| crystal | symmetry | system | theory | result |
|---|---|---|---|---|
| Ga2Al4P3As3 | No. 156 | - | DFT-PBEsol | bulk modulus K 78 GPa |
| C12H12N2Te2 | No. 2 | under 6 GPa pressure | DFT (LDA) | CBM effective mass 0.64 m0 |
| Ti4IrNi3 | No. 166 | - | r²SCAN+rVV10 | density of electronic states g(E) within roughly 0.2 eV on either side of the Fermi level 1.143 states/eV per atom |
| Cs2Rb2KCuBi2 | No. 166 | - | DFT-HSE06 | CBM effective mass 0.15 m0 |